Task: estimate the rev-vdW-DF2 result for AlB5N6 (Amm2, No. 38).
Answer: unit cell dimension a 6.642 Å, unit-cell parameter b 2.595 Å, cell length c 13.78 Å, calculated density 2.309 g/cm^3, average nearest-neighbour interatomic distance 1.477 Å and shortest Al–X distance (X in the first shell) 1.673 Å

Q: What does rev-vdW-DF2 give for CdCoCl4 (C2/m)?
A: The unit cell dimension a is 11.58 Å, the unit-cell parameter b is 3.659 Å, the cell length c is 6.482 Å, the calculated density is 3.857 g/cm^3, the average nearest-neighbour interatomic distance is 2.478 Å and the conventional unit cell angle β is 101.0 deg.

Q: What does r2SCAN give for scandium aluminate (ScAlO3) (R3c, No. 161) (ε_[1-100] = +2%, uniaxial)?
A: The unit cell dimension a is 5.135 Å, the cell length c is 13.11 Å, the calculated density is 4.052 g/cm^3, the average nearest-neighbour interatomic distance is 1.912 Å, the shortest Al–X distance (X in the first shell) is 1.865 Å and the distance from aluminum to the furthest atom in its first coordination sphere is 2.000 Å.
Experiment gives unstrained ScAlO3 (perovskite, Pnma) a density of 4.28 g/cm³.

Task: estimate the PBE+D3(BJ) result for Zn2PCl (P3m1, No. 156) (biaxial ε_∥ = +3%, (0001) plane).
Answer: unit cell dimension a 4.078 Å, cell length c 6.427 Å, calculated density 3.536 g/cm^3, average nearest-neighbour interatomic distance 2.368 Å, shortest Zn–X distance (X in the first shell) 2.259 Å and distance from zinc to the furthest atom in its first coordination sphere 2.594 Å